vdW-DF gives SiSBr2 in C2/m an average volume per atom of 28.9 Å³ per atom.
PBE gives MoSn2S2Se4 in P-3m1, #164 (P = 3 GPa) (remark: doubtful) a density of states within about 0.2 eV of the Fermi energy of 0.195 states/eV per atom.
PET-OMAD-S (machine-learned potential) predicts that ordered In0.4Ga0.2Al0.4Sb in Cm, #8 has an average volume per atom of 31.0 Å³ per atom.
PBEsol predicts that CsCl-type ruthenium monosilicide (strained +1.2% in shear between [001] and [110]) has a strain energy of 0.312 meV per atom and a stress in shear of 0.764 GPa.
PBE+D3 gives ordered Cd0.75Zn0.25S in P-43m, #215 a wavenumber of the lowest-lying optical phonon at the Brillouin zone centre (negative if imaginary) of 58.20 1/cm.
PBE+D3(BJ) gives InSbSTe2 in R3m, #160 (remark: doubtful) an εs of 106.6.
PBE predicts that Na2PtVO4 in C2/m, #12 (cell parameters taken from Na2NiVO4) (remark: doubtful) has a density of states within about 0.2 eV of the Fermi energy of 0.466 states/eV per atom.
PBEsol gives LaIr3Si2 in P6/mmm, #191 a density of states within about 0.2 eV of the Fermi energy of 0.317 states/eV per atom.
GW (G₀W₀@PBE) predicts that Li2SrSnS4 in I-42m, #121 has a theoretical electronic band gap of 3.94 eV. In experiments on it, the band gap is 3.1 eV (tetragonal).
B3LYP predicts that CuAlSiSe4 in I-4 (+3% biaxial strain in the (001) plane) has a theoretical electronic band gap of 2.99 eV.
PBEsol gives HfTi in R-3m a density of states within about 0.2 eV of the Fermi energy of 1.620 states/eV per atom, a mean magnitude of the group velocity on the Fermi surface of 3.782 10⁵ m/s and an energy relative to the C2 phase of 93.93 meV per atom.
optB88-vdW predicts that alpha-Bi2SeO5 in Aem2, #39 has an electron band mass of 0.62 m_e.